Simulation summary

Compound; Symmetry; Case; Theory; Remark; Result
Li2SeO4 (lithium selenate); No. 91; -; GGA-PBEsol; -; "mean electronic relative permittivity 3.646; long-wavelength refractive index (mean over directions) 1.910; birefringence (extraordinary less ordinary index) 0.088"
AlZn3Ag4Ca2; No. 21; Cd_Zn defect (8-fold site), 1/9 substitution; PET-OMat-S (machine-learned potential); -; substitution energy 0.11 eV
TiNb2B2; P4/mbm; -; GGA-PBEsol; -; "density of states within about 0.2 eV of the Fermi level 0.655 states/eV per atom; shear modulus (Hill average) 161.1 GPa; Young's modulus (Hill average) 393.2 GPa; elastic constant C11 451.6 GPa; elastic constant C12 106.8 GPa; elastic constant C13 144.4 GPa"
SnLiRbBr5Cl; No. 1; -; SevenNet-l3i5+D3(BJ) (machine-learned potential); -; "shear modulus (Hill average) 4.99 GPa; Young's modulus (Hill average) 13.15 GPa; highest zone-centre vibration of the computed cell 286.0 cm⁻¹; energy of mixing from RbLiSnCl6 and RbLiSnBr6 in the P312 structure -1.232 meV/atom; Poisson's ratio (Hill average) 0.317; longitudinal speed of sound in a polycrystal 2.270 km/s"
LaO2; Immm; -; LDA; -; "theoretical widest gap near the Fermi level 2.795 eV; theoretical gap between filled and empty levels 2.795 eV"
Ag2NiCr2Se6; C2/m; neutral Ag-on-Cr antisite, 33-atom cell; optB88-vdW; -; "density of states within about 0.4 eV of the Fermi level 0.418 states/eV per atom; spin polarisation near the Fermi level 6.41 %; net spin moment of the cell 2.688 μB; largest spin moment on one atom 2.857 μB"
Bi2SnAu; No. 59; -; HSE06; doubtful: it includes the strain energy of another functional's geometry; formation energy 0.05 eV/atom
TaV2Si6; C222; -; r²SCAN; -; formation energy -0.44 eV/atom
NiPd2CoFe2Mn2; No. 69; -; HSE06; -; magnetic moment 2.23 μB/atom
SnGeSeTe; No. 160; -; GGA-PBEsol; -; bulk modulus 44 GPa
GaTi2C MAX phase; No. 194; -; LDA; -; density of states within about 0.4 eV of the Fermi level 0.396 states/eV per atom
Al3IrFe2; No. 123; -; r²SCAN; without LO-TO splitting; highest zone-center phonon 405 cm-1